Computed values

According to DFT-r2SCAN, BaLaF5 (C2/c, No. 15) has a K/G of 3.80, a longitudinal wave velocity of 4.06 km/s, a shear sound velocity of 1.79 km/s, an average acoustic velocity of 2.02 km/s, a T_Debye of 236 K and a minimum lattice contribution to the thermal conductivity of 0.66 W/m-K.
According to DFT-r2SCAN, Mg3Zr4 (P6_3/m, No. 176) has an interband part of Im ε(ω) at a photon energy of 0.5 eV of 67, an interband part of Im ε(ω) at a photon energy of 0.75 eV of 63, an interband part of Im ε(ω) at a photon energy of 1 eV of 49, an interband part of Im ε(ω) at a photon energy of 1.25 eV of 39, an interband part of Im ε(ω) at a photon energy of 1.5 eV of 28 and an interband part of Im ε(ω) at a photon energy of 2 eV of 23.
According to r2SCAN shifted to the HSE06 gap, Ac2OsO6 (P2_1/c, No. 14) has a calculated energy difference ΔE (absorption onset minus band gap) of 0.08 eV, a threshold energy for direct absorption of 10 per micrometer of 1.67 eV, a direct absorption coefficient at 589 nm of 0.19 per μm and an ideal solar cell efficiency for a 0.5 μm thick absorber with direct absorption only of 20.4 %.
At the r2SCAN+U shifted to the HSE06 gap level, LiCoRhF6 (P4_2nm, No. 102) shows a long-wavelength index of refraction of 1.66, an electronic contribution to the dielectric constant of 2.76, an index of refraction at 589 nm of 1.69, a long-wavelength birefringence of 0.044, a 589 nm birefringence of 0.046 and an Abbe value of 33.